Calculations on an ordered monolayer of the carboxylic acid C11H5F17O2 (R-COOH → RCOO* + ½ H2, R = 1H,1H,2H,2H-perfluorodecyl) on pristine NiAl(110) (grafting density 3.46 molecules/nm², 2 per simulation cell) with rev-vdW-DF2 (remark: this kind of calculation missed its lab check; such changes were mostly too negative) yield a change in work function on coating of 0.09 eV.
Calculations on carbon at the lead position (C_{Pb}) in B1 PbSe with r2SCAN+rVV10 with HSE06 band edges (remark: a lower state may be missing; spin-orbit coupling matters here, and is left out; this method missed its lab check) yield a transition level above valence band (+2/+1) of 0.53 eV and a transition level below conduction band (+2/+1) of 0.19 eV.
Calculations on a Si atom (in Cl2Si; bonded to 2 Cl, and to N and Ti of the surface) of the adsorbed product of the step SiCl3* → SiCl2* + Cl* (earlier: Si2Cl6 dissociates at its bond to SiCl3; SiCl3 = trichlorosilyl) on clean TiN(100) surface (surface coverage 0.86 nm⁻²) with r2SCAN+rVV10 (remark: the program warned about the relaxation's electronic state; the product may have lower forms) yield a bond length Si-Cl of 2.14 Å, a bond length Si-N (to the surface) of 1.82 Å, a bond length Si-Ti (to the surface) of 2.46 Å and a height above the adsorbate-free surface's top heavy atom of 1.8 Å.
With ωB97M-V/C-PCM//B3LYP-D4, we obtain for the wet-etch reaction in which aqueous F⁻ breaks the Si-Si bond of silicon modeled as a SiH2F-SiH3 cluster (with 3 extra explicit water molecules and 1 M etchant, via an associative route) (remark: this method missed its lab check; rough, as its top isn't a saddle) a Gibbs energy barrier at 25 °C (largest rise from the reactants or any minimum reached first) of 57.1 kJ/mol and a log10 of the Eyring rate per bond in s⁻¹ (25 °C, 1 mol/L of etchant) of 2.8.
Calculations on H3O⁺-assisted hydrolysis of Zr(OH)3–OZr(OH)3 (a cluster mimicking ZrO2) at the Zr–O bond in water (explicit solvation by 3 extra waters, 1 molar etchant, hydrolytic mechanism) with LC-ωPBE-D3(BJ)/SMD//B3LYP-D4 (remark: this method missed its lab check; the change with temperature is unreliable; the metal has fewer neighbors than in many solids, so may react far more easily than its film; the metal may hold too few waters; ωB97M-V's barriers on metals are below measured ones; forms with a further bridge, which can be much lower, were left out) yield a log10 of the Eyring rate per bond in s⁻¹ (80 °C, 1 mol/L of etchant) of 5.1 and a log10 of the Eyring rate per bond in s⁻¹ (160 °C, 1 mol/L of etchant) of 6.4.
With DFT-r2SCAN, we obtain for bulk AlP (F-43m) in which 1.56% of the phosphorus sites are occupied by carbon (impurity density 3.8×10²⁰ cm⁻³) (non-SOC calculation, ordered array of neutral impurities, host at its undoped r2SCAN lattice constants) (remark: not checked against measurements) a shift on doping of the lowest level into which the conduction band edge splits of 0.018 eV, a spectral weight of the lowest level into which the conduction band edge splits of 67 %, a shift on doping of the second-lowest level into which the conduction band edge splits of 0.061 eV and a spectral weight of the second-lowest level into which the conduction band edge splits of 33 %.
With r2SCAN+rVV10//rev-vdW-DF2, we obtain for the reaction SiF2CH3* → CH3* + SiF2* on Co/Si-terminated CoSi2(110) (remark: not checked against measurements) a reaction energy (each species adsorbed separately) of 0.24 eV.
Calculations on an O atom (bonded to 1 In and 2 Ga at 1.85 to 2.09 Å) in amorphous indium-gallium oxide (2:1 In:Ga) (defect-free quenched configuration #3) with LAK on r2SCAN geometries (remark: such values missed their lab check; a learned potential made the glass) yield a quadrupole coupling C_Q of ¹⁷O of 5.63 MHz.